DFT results

- V2Ni3Pd3 (Fmmm): GGA-PBEsol bulk modulus K 219 GPa
- Zn2PbSe4 (I-42m): ωB97X (remark: doubtful) computed bandgap energy 5.21 eV